Calculated properties

## Ba3ZrHf2O9 (space group P4/mmm), +0.5% biaxial strain in the (001) plane
PET-OMat-S (machine-learned potential) results
mean atomic volume: 15.1 Å3/atom

## CrMg$_{2}$P$_{2}$O$_{9}$ (space group Iba2)
PBE+U results
maximum spin magnetic moment on a single atom: 2.240 μB